First-principles data

crystal & symmetry & system & expt. & theory & remark & result \\
\hline
HfZrN2 & P4/nmm & - & - & PET-MAD-S 1.6 (machine-learned potential) & - & cell volume per atom 11.9 Å3/atom \\
SrScIr4 & F-43m & - & - & SevenNet-l3i5 (machine-learned potential) & - & frequency of the lowest Γ-point optical mode (negative values denote imaginary frequencies) 78.30 1/cm \\
La2Mn3Ir3Ge4 & P2/m & - & - & PBE & - & D(E) averaged from about 0.4 eV below to about 0.4 eV above E_F 0.625 states/eV per atom; spin polarisation near the Fermi level -43.11 %; largest local spin magnetic moment μ_spin 2.537 Bohr magnetons \\
BAs & P-6m2 & - & BAs (cubic, F-43m): bulk modulus 148 GPa & r²SCAN+rVV10 & - & B_0 63 GPa \\
Sn2TiS5Se & P3m1 & - & - & rev-vdW-DF2 & doubtful: the gap is so narrow that the bands may be crossed or inverted & calculated minimum direct band gap 0.145 eV \\
CuScF4 & R-3m & - & - & PBEsol & - & calculated minimum direct band gap 0.778 eV \\
Fe5Co4Pd & P4/mmm & - & - & PBEsol & - & spin polarisation near the Fermi level -58.43 %; largest local spin magnetic moment μ_spin 2.813 Bohr magnetons \\
Cd3H4O5 & P-3m1 & - & - & MACE-MPA-0+D3(BJ) (machine-learned potential) & - & ΔE_f -1.21 eV/atom \\
MgY4ScRh2 & R-3m & - & - & PBE & - & ΔE_f -0.29 eV/atom \\
wurtzite indium monophosphide & P63mc & +2% biaxial strain in the (0001) plane & - & PBEsol & - & frequency of the lowest Γ-point optical mode (negative values denote imaginary frequencies) 51.18 1/cm \\
defect chalcopyrite cadmium aluminum selenide & I-4 & +0.8% biaxial strain in the (001) plane & - & PBEsol & - & strain along the (001) plane normal -0.955 % \\
NaYBi6 & P4/mmm & - & - & PBEsol & - & ΔE_f -0.29 eV/atom \\